| crystal | symmetry | case | theory | remark | result |
|---|---|---|---|---|---|
| HfSc3Mg2 | #123 | Cu-on-Mg substitution, on 1 of 8 sublattice sites | HSE06 | - | density of states within about 0.4 eV of the Fermi level 0.703 states/eV per atom |
| FeW2B2 | #127 | - | r²SCAN | - | density of states within about 0.4 eV of the Fermi level 0.409 states/eV per atom; spin polarisation near the Fermi level -5.24 %; largest spin moment on one atom 2.043 μB |
| Ga3AlP4 | I212121 | Ge substituting for Al, 1 in 4 | r²SCAN | - | substitution energy 2.32 eV |
| Sc4P3N | Pm-3m | - | PET-OMat-S (machine-learned potential) | - | bulk modulus 111 GPa |
| Ga2Ti6N | #123 | Si-on-Ga substitution, on 1 of 8 sublattice sites | r²SCAN | - | density of states within about 0.4 eV of the Fermi level 0.951 states/eV per atom |
| Bi4Sb2S2Te7 | #1 | - | PET-OMat-S+D3(BJ) (machine-learned potential) | - | lowest optical phonon at the zone centre (negative if imaginary) 31.43 cm⁻¹ |
| Hf2Zr2Al3 | Cmmm | - | optB86b-vdW | - | density of states within about 0.4 eV of the Fermi level 0.577 states/eV per atom |
| ZnLiCl3 | #12 | neutral Zn vacancy, 30-atom supercell, elemental reference states | HSE06+D3(BJ) | doubtful: it includes the strain energy of another functional's geometry | formation energy 6.01 eV |
| Nb3N2 | R-3c | - | PET-MAD-S 1.6 (machine-learned potential) | - | bulk modulus 226 GPa |
| CaKAs | #129 | - | r²SCAN | - | lattice constant a 5.110 Å; lattice constant c 7.680 Å |
| ScIn3S6 | R3 | As substituting for S (site 2 of 2), 1 in 18 | r²SCAN | - | net spin moment of the cell 1 μB; largest spin moment on one atom 0.441 μB |
| MgZrPd2 | P4/mmm | neutral Pd vacancy, 32-atom cell, from the pure elements | r²SCAN | - | formation energy 1.89 eV |
| cubic Laves phase Co2Nb | - | - | WC | - | density of states within about 0.4 eV of the Fermi level 1.542 states/eV per atom |
| Ag6SiSO8 | #141 | Hg-on-Ag substitution (5-fold site), on 1 of 12 sublattice sites | r²SCAN | - | calculated widest gap near the Fermi level 0.352 eV; calculated gap between filled and empty levels 0.000 eV |
| HfS2 | #166 | atomically thin sheet, layer count 4 | r²SCAN+rVV10 | - | cleavage energy 0.31 J/m2 |
| PbMnTeO6 | #149 | (11-20) surface plane, film thickness 10.2 Å | WC | not the ground state | largest spin moment on one atom 2.604 μB |